DFT results

β-SiC, Na_{Si} by HSE => ZPL energy for hole capture by the -1 charge state 1.64 eV, E_rel (h⁺ capture at q = -1) 0.35 eV, avg. phonon energy (h⁺ capture at q = -1) 76 meV, lower-bound estimate of the Huang–Rhys parameter S for hole trapping in charge state -1 4.6, classical nonradiative hole-trapping barrier (defect charge -1 before capture) 1.21 eV, PL peak position for radiative hole capture by the -1 charge state 1.29 eV
GaAl7N8 (Cm), interstitial Ti, an ordered alloy by DD-RSH-CAM (remark: a lower state may be missing; this method missed its lab check on levels) => ZPL position for electron capture by a center of charge +3 3.45 eV, Franck–Condon relaxation energy on electron trapping by the +3 charge state 1.12 eV, vertical emission energy for radiative electron capture by the +3 state 2.33 eV, luminescence band width at room temperature for capture of an electron by the defect with charge +3 0.73 eV
c-Si, Co_{Si} by r2SCAN with HSE06 band edges (remark: this method missed its lab check on levels) => ZPL position for electron capture by a center of charge +1 0.81 eV
diamond-cubic Ge, Cr_{Ge} by HSE (remark: an unsure finite-size correction; this method missed its lab check on levels) => ZPL position for electron capture by a center of charge 0 0.50 eV
sellaite (MgF2), W_{Mg} by DD-RSH-CAM => ZPL position for electron capture by a center of charge +2 7.56 eV, Franck–Condon relaxation energy on electron trapping by the +2 charge state 1.83 eV, ⟨ħω⟩ (e⁻ capture, initial q = +2) 76 meV, lower bound on the Huang–Rhys factor S for electron capture in charge state +2 24.0, classical barrier for electron capture by multiphonon emission at a center of charge +2 4.48 eV, vertical emission energy for radiative electron capture by the +2 state 5.73 eV
Hf1 O4 Zr1 (P-1), Er_{Zr}, chemically ordered alloy by r2SCAN with HSE06 band edges + a polaron self-interaction correction (remark: a charge may not be stable; this method missed its lab check on levels) => ZPL position for electron capture by a center of charge 0 4.58 eV, Franck–Condon relaxation energy on electron trapping by the 0 charge state 1.04 eV, ⟨ħω⟩ (e⁻ capture, initial q = 0) 49 meV, lower bound on the Huang–Rhys factor S for electron capture in charge state 0 21.4, classical barrier for electron capture by multiphonon emission at a center of charge 0 3.03 eV, luminescence band width at room temperature for capture of an electron by the defect with charge 0 0.62 eV
Te1 Zn1 (F-43m), Sb_{Zn} by HSE => ZPL energy for hole capture by the 0 charge state 1.33 eV, E_rel (h⁺ capture at q = 0) 0.44 eV, avg. phonon energy (h⁺ capture at q = 0) 10 meV, lower-bound estimate of the Huang–Rhys parameter S for hole trapping in charge state 0 44.3, classical nonradiative hole-trapping barrier (defect charge 0 before capture) 0.45 eV, PL peak position for radiative hole capture by the 0 charge state 0.89 eV
As1 Ge1 Se1 (Pnna), P_{i} by DD-RSH-CAM (remark: a lower state may be missing; a charge may not be stable; this method missed its lab check on levels) => ZPL position for electron capture by a center of charge 0 1.34 eV, Franck–Condon relaxation energy on electron trapping by the 0 charge state 0.25 eV, ⟨ħω⟩ (e⁻ capture, initial q = 0) 18 meV, lower bound on the Huang–Rhys factor S for electron capture in charge state 0 13.9, classical barrier for electron capture by multiphonon emission at a center of charge 0 1.15 eV, vertical emission energy for radiative electron capture by the 0 state 1.08 eV
rutile TiO2 (P42/mnm), Ag on Ti's site by r2SCAN with HSE06 band edges => ZPL energy for hole capture by the -3 charge state 1.86 eV, E_rel (h⁺ capture at q = -3) 0.63 eV, avg. phonon energy (h⁺ capture at q = -3) 75 meV, lower-bound estimate of the Huang–Rhys parameter S for hole trapping in charge state -3 8.4, classical nonradiative hole-trapping barrier (defect charge -3 before capture) 0.60 eV, full width at half maximum of the emission band at room temperature for hole capture at charge -3 0.54 eV
wurtzite CdSe, W_{Cd} by DD-RSH-CAM => ZPL energy for hole capture by the +1 charge state 1.47 eV
monoclinic ZrO2 (P21/c), Ta_{Zr} by DD-RSH-CAM (remark: a lower state may be missing; this method missed its lab check on levels) => ZPL energy for hole capture by the 0 charge state 5.24 eV, E_rel (h⁺ capture at q = 0) 0.97 eV, avg. phonon energy (h⁺ capture at q = 0) 82 meV, lower-bound estimate of the Huang–Rhys parameter S for hole trapping in charge state 0 11.8, classical nonradiative hole-trapping barrier (defect charge 0 before capture) 4.69 eV, PL peak position for radiative hole capture by the 0 charge state 4.27 eV
zincblende GeSi (F-43m), Br_{Ge} by HSE (remark: a lower state may be missing) => ZPL energy for hole capture by the 0 charge state 0.73 eV, E_rel (h⁺ capture at q = 0) 0.21 eV, avg. phonon energy (h⁺ capture at q = 0) 20 meV, lower-bound estimate of the Huang–Rhys parameter S for hole trapping in charge state 0 10.9, classical nonradiative hole-trapping barrier (defect charge 0 before capture) 0.31 eV, PL peak position for radiative hole capture by the 0 charge state 0.52 eV
tetragonal PbTiO3, Zn_{i} by DD-RSH-CAM (remark: a lower state may be missing; this method missed its lab check on levels) => ZPL energy for hole capture by the +1 charge state 2.70 eV, E_rel (h⁺ capture at q = +1) 1.10 eV, avg. phonon energy (h⁺ capture at q = +1) 80 meV, lower-bound estimate of the Huang–Rhys parameter S for hole trapping in charge state +1 13.8, classical nonradiative hole-trapping barrier (defect charge +1 before capture) 0.58 eV, PL peak position for radiative hole capture by the +1 charge state 1.60 eV
C (Fd-3m), Mn on C's site by HSE (remark: this method missed its lab check on levels) => ZPL energy for hole capture by the -1 charge state 3.10 eV, E_rel (h⁺ capture at q = -1) 0.05 eV, PL peak position for radiative hole capture by the -1 charge state 3.05 eV, full width at half maximum of the emission band at room temperature for hole capture at charge -1 0.12 eV
B-Ta2O5, Gd_{Ta} by r2SCAN with HSE06 band edges + a polaron self-interaction correction (remark: a charge may not be stable) => ZPL position for electron capture by a center of charge -1 3.57 eV, Franck–Condon relaxation energy on electron trapping by the -1 charge state 1.39 eV, ⟨ħω⟩ (e⁻ capture, initial q = -1) 54 meV, lower bound on the Huang–Rhys factor S for electron capture in charge state -1 25.9, classical barrier for electron capture by multiphonon emission at a center of charge -1 0.85 eV, luminescence band width at room temperature for capture of an electron by the defect with charge -1 0.73 eV
2H-WSe2, Mg_{W} by DD-RSH-CAM => ZPL energy for hole capture by the -2 charge state 1.10 eV, E_rel (h⁺ capture at q = -2) 0.03 eV, PL peak position for radiative hole capture by the -2 charge state 1.07 eV, full width at half maximum of the emission band at room temperature for hole capture at charge -2 0.09 eV
zincblende InP (F-43m), C_{i} by HSE (remark: a lower state may be missing; this method missed its lab check on levels) => ZPL energy for hole capture by the 0 charge state 0.83 eV, E_rel (h⁺ capture at q = 0) 0.41 eV, PL peak position for radiative hole capture by the 0 charge state 0.42 eV, full width at half maximum of the emission band at room temperature for hole capture at charge 0 0.40 eV
Ga1 In1 O4 Zn1 (R3m), Ca_{Ga} by r2SCAN with HSE06 band edges + a polaron self-interaction correction (remark: this method missed its lab check on levels) => ZPL position for electron capture by a center of charge 0 2.16 eV, Franck–Condon relaxation energy on electron trapping by the 0 charge state 0.82 eV, ⟨ħω⟩ (e⁻ capture, initial q = 0) 49 meV, lower bound on the Huang–Rhys factor S for electron capture in charge state 0 16.7, classical barrier for electron capture by multiphonon emission at a center of charge 0 0.56 eV, luminescence band width at room temperature for capture of an electron by the defect with charge 0 0.55 eV
wurtzite GaN (P63mc), Ru on Ga's site by HSE (remark: a lower state may be missing) => ZPL energy for hole capture by the 0 charge state 2.46 eV, E_rel (h⁺ capture at q = 0) 0.62 eV, avg. phonon energy (h⁺ capture at q = 0) 74 meV, lower-bound estimate of the Huang–Rhys parameter S for hole trapping in charge state 0 8.3, classical nonradiative hole-trapping barrier (defect charge 0 before capture) 1.38 eV, PL peak position for radiative hole capture by the 0 charge state 1.85 eV
zincblende GaP (F-43m), Ti_{Ga} by DD-RSH-CAM (remark: this method missed its lab check on levels) => ZPL energy for hole capture by the -1 charge state 1.62 eV, E_rel (h⁺ capture at q = -1) 0.14 eV, avg. phonon energy (h⁺ capture at q = -1) 33 meV, lower-bound estimate of the Huang–Rhys parameter S for hole trapping in charge state -1 4.1, classical nonradiative hole-trapping barrier (defect charge -1 before capture) 4.04 eV, PL peak position for radiative hole capture by the -1 charge state 1.49 eV
YAG (Y3Al5O12) (Ia-3d), Mo_{i} by HSE (remark: a lower state may be missing; this method missed its lab check on levels) => ZPL position for electron capture by a center of charge +4 3.66 eV, Franck–Condon relaxation energy on electron trapping by the +4 charge state 1.16 eV, ⟨ħω⟩ (e⁻ capture, initial q = +4) 82 meV, lower bound on the Huang–Rhys factor S for electron capture in charge state +4 14.1, classical barrier for electron capture by multiphonon emission at a center of charge +4 1.35 eV, vertical emission energy for radiative electron capture by the +4 state 2.50 eV
β-Si3N4, Ag_{Si} by DD-RSH-CAM => ZPL energy for hole capture by the -3 charge state 3.76 eV, E_rel (h⁺ capture at q = -3) 0.75 eV, avg. phonon energy (h⁺ capture at q = -3) 93 meV, lower-bound estimate of the Huang–Rhys parameter S for hole trapping in charge state -3 8.1, classical nonradiative hole-trapping barrier (defect charge -3 before capture) 3.01 eV, PL peak position for radiative hole capture by the -3 charge state 3.01 eV
wurtzite CdS (P63mc), Mo on Cd's site by DD-RSH-CAM => ZPL energy for hole capture by the +1 charge state 1.53 eV, E_rel (h⁺ capture at q = +1) 0.63 eV, avg. phonon energy (h⁺ capture at q = +1) 35 meV, lower-bound estimate of the Huang–Rhys parameter S for hole trapping in charge state +1 18.0, classical nonradiative hole-trapping barrier (defect charge +1 before capture) 0.32 eV, PL peak position for radiative hole capture by the +1 charge state 0.90 eV
Al1 As4 In3 (P-43m), Ru_{Al}, chemically ordered alloy by r2SCAN+rVV10 with HSE06 band edges => ZPL energy for hole capture by the 0 charge state 0.81 eV, E_rel (h⁺ capture at q = 0) 0.15 eV, avg. phonon energy (h⁺ capture at q = 0) 20 meV, lower-bound estimate of the Huang–Rhys parameter S for hole trapping in charge state 0 7.6, classical nonradiative hole-trapping barrier (defect charge 0 before capture) 0.73 eV, full width at half maximum of the emission band at room temperature for hole capture at charge 0 0.21 eV